According to AM05, Zn2VSe2S2 (P-4) (2 + 2 superlattice) has a net moment of 0.14 μB/atom.
At the r2SCAN+D3(BJ) level, monoclinic Sn2ZrHfS8 (#10) (m/n superlattice, m = 1, n = 1) shows a volume of 22.9 Å³/atom.
According to DFT-PBEsol, cubic Ni2Nb (#227) has a density of states within about 0.4 eV of the Fermi level of 1.422 states/eV per atom.
According to MACE-MPA-0 (machine-learned potential), orthorhombic NiTa (#51) has an energy of formation of -0.17 eV/atom.
At the DFT-PBEsol level, orthorhombic GaInP2 (#65) (m/n superlattice, m = 3, n = 3) shows a volume of 23.8 Å³/atom.
At the hybrid DFT (HSE06) level, rhombohedral InCdSbSe (#160) shows a calculated band gap of 0.44 eV.
Experimentally, AmOCl (P4/nmm) has a formation enthalpy of -949.8 kJ/mol (298.15 K, critically assessed value from equilibrium constants, gas-solid equilibrium). At the DFT-PBEsol level, AmOCl (P4/nmm) shows an energy of formation of -2.80 eV/atom.
According to PET-MAD-S 1.6 (machine-learned potential), MoSi2-type Ti2Zn (I4/mmm) has an energy of formation of -0.19 eV/atom.